Sc3In2N5 (Immm) was studied in RPBE, where its electron band mass equals 0.30 m_e.
a chalcopyrite ZnSnSb2(110) slab (8.8 Å thick layer) was studied in DFT (LDA), where its ⟨dNN⟩ equals 2.642 Å, its separation of the film's two opposite outermost atomic planes equals 7.180 Å and its shortest nearest-neighbor distance equals 2.572 Å.